Simulation summary

Q: What does PBEsol interface line-up with HSE06 oxide band edges give for the HKMG stack (ZrN gate, 2.3 nm HfO2, 0.7 nm SiO2 interlayer) with 2 Al at the cap plane, 3 atom(s) missing from the O plane, 4 missing from the contact plane and 3 O present in the second plane?
A: The effective work function is 4.26 eV.